DFT results

Formula  Symmetry  System  Theory  Total boron spin population [electrons]  Total magnesium spin population [electrons]  Total nitrogen spin population [electrons]
h-boron nitride  #194  (Va_N–Mg_B) defect complex, at the measured lattice, charge -1, spin 1/2, about Cs symmetry  DD-PBE0 on HSE06 geometries  0.75  0.09  0.16